Computed values

ordered In$_{0.6}$Al$_{0.4}$As$_{0.4}$Sb$_{0.6}$ (space group R3m), under biaxial strain of -3% in the (0001) plane by r2SCAN → length of lattice vector a 4.252 angstrom, unit cell dimension c 55.13 angstrom, ρ 5.271 g/cc, average distance from each atom to its closest neighbor 2.628 angstrom, min. Sb–1NN distance 2.657 angstrom, longest Sb–neighbour distance in the first coordination sphere 2.793 angstrom
Sc$_{2}$In$_{3}$YSb$_{6}$ (space group P3m1) by MACE-MPA-0 (machine-learned potential) → ΔE$_{f}$ -0.39 eV atom⁻¹
TiIrGe (space group P-6m2) by MACE-MPA-0 (machine-learned potential) → V/N 15.1 A^3/atom
Pb$_{7}$STe$_{6}$ (space group C2/m) by PBEsol → V/N 32.2 A^3/atom
FeCo$_{2}$Ni$_{2}$ (space group R3m), biaxially strained by +1.5% in the (0001) plane, cell otherwise fixed by PBEsol → average distance from each atom to its closest neighbor 2.473 angstrom, min. Fe–1NN distance 2.487 angstrom, longest Fe–neighbour distance in the first coordination sphere 2.514 angstrom
MoRu$_{5}$ (space group Cmmm), pressure: 6 GPa by revTPSS → computed E$_{g}$ 0.00 eV
Li$_{2}$NbVS$_{4}$ (space group P-6m2) by HSE06 → computed E$_{g}$ 0.56 eV
TiMo$_{2}$TaSi$_{4}$ (space group Pmm2), under biaxial strain of +1.2% in the (100) plane by r2SCAN → computed E$_{g}$ 0.00 eV